Simulation summary

When the reaction cyclo[CH(SiI)CHCHCHCH]* → cyclo[CH(Si)CHCHCHCH]* + I* on Si-terminated hexagonal MoSi2(10-11) is calculated with harmonic transition-state theory on optB88-vdW//rev-vdW-DF2 (remark: the same calculation in rev-vdW-DF2 missed its lab check on barriers; the surface itself rearranges), the log10 of the reverse rate constant in s⁻¹ at 300 °C, per site at unit coverages is 4.1.
When scission of surface-bound Ti(HI)(NH)I3 into surface-bound Ti(NH)I3 and HI on the N/Ti termination of TiN(100) is calculated with rev-vdW-DF2 (remark: this method missed its lab check; the barrier may be far too high, as the path may not begin at the reactant's lowest pose; only an estimate, as no saddle converged), the forward activation barrier from the adsorbed reactant is 0.84 eV.
We ran ωB97M-V/SMD//B3LYP-D4 on Si(OH)F2–OSiH3 + H2O (aqueous Si–O cleavage, SiO2 cluster model) (+3 explicit H2O, pure H2O, associative) (remark: this method missed its lab check) and found that its electronic energy of the entrance-channel complex relative to the separated-reactant asymptote is -31.7 kJ mol⁻¹, its Eel(TS1, Si-O formation) − Eel(separated reactants) is -29.3 kJ mol⁻¹, its Eel(INT1, adduct) − Eel(separated reactants) is -34.5 kJ mol⁻¹, its TS2 electronic energy (H transfer, vs. free reactants) is -21.1 kJ mol⁻¹, its electronic energy change on forming the second intermediate (an adduct) from the isolated reactants is -33.4 kJ mol⁻¹ and its electronic energy of TS3 (H transfer) relative to the separated reactants is -12.7 kJ mol⁻¹.
We ran RPBE + transition-state theory with r2SCAN vibrations on a Ni interstitial in Ni5Al3 in Cmmm (cell chosen so that a < b) (remark: the same calculation in r2SCAN missed its lab check on diffusion in compounds) and found that its log₁₀ of the defect's own diffusivity parallel to b (cm²/s, not multiplied by defect concentration) at 300 °C is -5.6.
We ran r2SCAN-D4//ωB97X-D3(BJ) on the silyl-transfer reaction YCl3 + Si2H6 → Y(SiH3)Cl2 + SiH3Cl in the gas phase (remark: not checked against measurements) and found that its enthalpy of reaction at 298 K is 146.4 kJ mol⁻¹.
When the reaction Ru(tmm)(CO)3* → Ru(CO)3* + tmm* on Al-terminated RuAl(100) (tmm: trimethylenemethane) is calculated with optB88-vdW//rev-vdW-DF2 (remark: this method puts whole depositions too far uphill), the ΔE of reaction with adsorbates at infinite separation is -2.75 eV.
When the reaction Ir(C2H4)2Cp(g) + 19/2 H2(g) → Ir(s) + C2H4(g) + 7 CH4(g) is calculated with ωB97M(2) with measured sublimation enthalpies (remark: the same calculation in ωB97M-V missed its lab check), the ΔH_298K for the reaction is -6.81 eV.
When the ionizing collision of an electron with a free InHBr2 molecule producing InBr2 + H⁺ + 2e is calculated with PBE0-D3(BJ)//ωB97X-D3(BJ) (remark: not checked against measurements), the 0 K thermochemical limit for the reaction is 16.27 eV.
We ran r2SCAN + harmonic transition-state theory on a Si dangling bond with three Si back-bonds near the SiO2/Si0.75Ge0.25(001) interface, the Si0.75Ge0.25 strained to Si (0.8 Å into the Si0.75Ge0.25 from interface 2, total charge 0, reaction: Si-H + HF → Si-F + H2) (remark: one path at one site in one model; only H's modes are counted; no tunnelling; not checked against measurements) and found that its hydrogen/deuterium rate ratio of the forward reaction at 125 °C is 3.3, its hydrogen/deuterium rate ratio of the forward reaction at 400 °C is 2.3, its kr,H/kr,D at 125 °C is 2.2 and its kr,H/kr,D at 400 °C is 2.0.
We ran rev-vdW-DF2 on a ZrSi2(1 1 1) slab in Cmcm (outer planes as cut: Zr/Si/Si2/Si at depths of 0.0/0.1/0.9/1.7 Å, axes: 3.7 × 14.8 × 3.7 Å) (remark: not checked against measurements) and found that its workfunction is 4.17 eV. In experiments on ZrSi2 (Cmcm), the work function is 3.95 eV.
When vanadium on Mo's site beside O on S's site in free-standing monolayer 2H-MoS2 is calculated with HSE06 (remark: a hybrid suits the metal reservoir poorly; not checked against measurements), the formation energy when neutral (from bcc V, O2 gas, bcc Mo and α-S) is -0.96 eV.
We ran B3LYP-D4/C-PCM with no outer waters on aqueous [Ni(HO2)(OH)(H2O)4] (octahedral, triplet, ligand bound by 1 O, protonated at O; ligand, in any protonation state: peroxide) and found that its r(O–H) for the most positive H is 0.971 angstrom, its zero-point energy is 333.8 kJ mol⁻¹ and its Ni coordination number is 6.